{"formula": "Al3Ti4", "sg": "P6/mmm", "xc": "DFT (r2SCAN)", "E_f [eV atom⁻¹]": -0.41}
{"formula": "As2In4PSb", "sg": "R3m", "xc": "PET-OMat-S (machine-learned potential)", "E_f [eV atom⁻¹]": -0.17}
{"formula": "Bi2Sb4O8Se", "sg": "P-1", "xc": "DFT-PBEsol", "E_f [eV atom⁻¹]": -1.16}
{"formula": "AlCdIrRh", "sg": "F-43m", "xc": "rSCAN", "E_f [eV atom⁻¹]": -0.45}
{"formula": "NiSiZr", "sg": "C2/m", "xc": "hybrid DFT (HSE06)", "E_f [eV atom⁻¹]": -0.87}
{"formula": "GaIn5Sb6", "sg": "C222", "xc": "DFT-PBEsol", "E_f [eV atom⁻¹]": -0.08}
{"formula": "SnVZr", "sg": "P4/nmm", "xc": "hybrid DFT (HSE06)", "E_f [eV atom⁻¹]": -0.40}
{"formula": "NOSc2", "sg": "R-3m", "xc": "hybrid DFT (HSE06)", "E_f [eV atom⁻¹]": -2.64}